DFT results

With r²SCAN, we obtain for an As substitutional on O in ZnO (zero net charge, N↑ − N↓ = 1) an on-site force constant of As along the softest direction of 10.2 eV/Å², an As self-force constant in the principal direction of intermediate stiffness of 12.6 eV/Å² and a largest eigenvalue of the on-site force-constant matrix of As of 13.6 eV/Å².

Calculations on an O atom (bonded to 1 In, 1 Ga and 1 Zn; 3.24 Å from the defect) at interstitial H (charge +1; as a hydroxyl; nearest metals In at 2.4 Å, In at 2.5 Å, Ga at 2.6 Å, In at 2.8 Å and In at 3.0 Å) in a-InGaZnO (In:Ga:Zn = 2:1:1) with HSE06 on r²SCAN geometries (remark: such values missed their lab check; a learned potential made the glass) yield a C_Q(¹⁷O) of 4.78 MHz.

Calculations on t-phase Hf$_{0.5}$Zr$_{0.5}$O$_2$ (P42/nmc) with 3.12% Ca (cation-site basis) and 1.56% compensating O vacancies (O-site basis) (epitaxially strained to the (111) plane of the polar phase at +2% biaxial strain, in its own lowest-energy orientation, single Zr$_{16}$Hf$_{15}$CaO$_{63}$ SQS) with PBEsol (remark: the same calculation in r2SCAN+rVV10 missed its lab check; the tetragonal cell is distorted, and is tetragonal only on average) yield a total energy relative to the ferroelectric orthorhombic (Pca2_1) film of 12.8 meV per formula unit.

Calculations on Si-terminated TiSi(210) (unit cell with b < c < a) with an adsorbed layer of OH (simulation cell of 0.97 nm² in the surface plane) with optB88-vdW//rev-vdW-DF2 (remark: not checked against measurements) yield an average formation energy per adsorbate at a coverage of 1.0 nm⁻², relative to gas-phase H$_2$O and H$_2$ of -1.07 eV, an average formation energy per adsorbate at a coverage of 4.1 nm⁻², relative to gas-phase H$_2$O and H$_2$ of -1.04 eV and an average formation energy per adsorbate at a coverage of 6.2 nm⁻², relative to gas-phase H$_2$O and H$_2$ of -1.03 eV.

Calculations on a near-interface N vacancy with incorporated H in the Si$_3$N$_4$/Si(001) stack (0.1 Å from interface 1 on the Si side) with HISS (remark: one site in one model; includes a wider rearrangement of the stack; not checked against measurements) yield an E$_b$(H) at constant q = +1 (vs. free H atom, E$_b$ > 0 means bound) of 3.07 eV, an E$_b$(H) at constant q = 0 (vs. free H atom, E$_b$ > 0 means bound) of 3.50 eV, a binding energy E$_b$ with respect to a free H atom (E$_F$ at Si mid-gap, E$_b$ > 0 if bound) of 3.50 eV and an E$_{bind}$ (isolated H atom reference, E$_F$ = E$_{CBM}$(Si), > 0 if bound) of 3.26 eV.

With transition-state theory on r²SCAN+rVV10, we obtain for the reaction O-H* + Hf(NMe2)4 → O-Hf(NMe2)3* + HNMe2 (Hf(NMe2)4 = tetrakis(dimethylamido)hafnium) at a full inhibitor layer of trimethoxy(phenyl)silane (bound by SiPh(OMe)3 + H* → SiC8H11O2* + CH4O; 2.1 per nm²), less one molecule per cell, on non-crystalline SiO$_2$ with 4.1 surface OH groups per square nanometer (A = 1.45 nm², P = 10 Pa) (remark: not checked against measurements; a higher saddle may lie on the way; an unconfirmed saddle; one patch of a glass that a learned potential made; the reference layer relaxed to a lower form; the slab has a lower form; with estimated vibrations) an Arrhenius activation energy of the surface reaction starting from the adsorbed state at 250 °C of 0.15 eV, a log10 of the prefactor of the reaction from the adsorbed state in s⁻¹ at 250 °C of 10.8, a log10 of the first-order rate constant for reaction of the adsorbed species, in s⁻¹, at 250 °C of 9.3, a common logarithm of the rate coefficient for the reverse process (per second) at 250 °C of -0.9 and a log10 γ (γ = reaction probability per collision) at 250 °C of -1.2.

With rev-vdW-DF2//r²SCAN+rVV10, we obtain for the reaction C6H5O* + H* → phenol at a full inhibitor layer of phenol (bound by phenol + OH* → C6H5O* + H2O; 3.6 per nm²) on non-crystalline Al$_2$O$_3$ with 7.2 surface OH groups per square nanometer (lateral cell area: 1.11 nm²) (remark: r2SCAN+rVV10 missed its lab check on layers' densities and losses; one patch of a glass that a learned potential made; the slab has a lower form) an activation energy barrier of 0.51 eV, a reaction energy ΔE, products in the adsorbed state of 0.25 eV, a reaction energy to the separated products of 1.00 eV and a desorption energy E$_{des}$ of the gas-phase product of 0.75 eV.

Calculations on a Mg substitutional on C in 4H-SiC (2a site, 4-fold coordinated by Si, average neighbour distance 1.89 Å, at the chemical potentials giving the lowest formation energy, μ_Mg = -0.31 eV and μ_C = -0.59 eV referenced to the elements) with r²SCAN with HSE06 band edges (remark: an unsure finite-size correction; not checked against measurements) yield an E$_f$(q = +4, E$_F$ = E$_{VBM}$) of 2.99 eV and an E$_f$(q = +3, E$_F$ = E$_{VBM}$) of 3.78 eV.

With PBEsol, we obtain for Ti at the coincidence heterointerface of Rh(111) on Si-terminated 3C-SiC(111) (A = 0.75 nm² per solute, coincidence lattice of 4:3 surface meshes, azimuthal rotation 30°, SiC strained by 0.7% and 0.7%) (remark: not checked against measurements; an idealized interface, with no sites tried inside the SiC) a minimum segregation energy over all sites, relative to a substitutional site in bulk Rh (negative if bound) of -0.13 eV.

Calculations on a Ti substitutional on Y in bixbyite Y$_2$O$_3$ (net charge +1, on the yttrium lattice site with 6 Y–O bonds of 2.28 Å) with r²SCAN (remark: such values missed their lab check) yield an O 1s binding-energy shift from the defect-free crystal in the initial-state approximation (average of 6 atoms 2.0 Å from the defect center) of 0.61 eV.

Calculations on a Li substitutional on W in 2H-WSe$_2$ with r²SCAN+rVV10 with HSE06 band edges (remark: a lower state may be missing) yield a zero-phonon energy for hole capture at a centre of charge -2 of 0.97 eV, a structural relaxation energy after a defect of charge -2 captures a hole of 0.07 eV and a full width at half maximum of the emission band at 300 K for hole capture at charge -2 of 0.14 eV.

Calculations on initially clean Si(100)-p(2×2) with buckled dimers after adsorption of 0.8 HCl molecules per nm² (lateral cell area of 1.18 nm²) with HSE06//r²SCAN+rVV10 (remark: r2SCAN+rVV10 missed its lab check on level shifts) yield a valence band maximum of the slab relative to vacuum of -5.62 eV and a lowest unoccupied state of the slab, referenced to the vacuum level of -4.71 eV.